DFT (r2SCAN) run on Ca16VSi7O32 [P1], (100) surface finished: surface energy = 1.01 J/m2
r2SCAN+rVV10 run on Bi3AsTe3 [P21/m], (201) surface finished: surface energy = 0.30 J/m2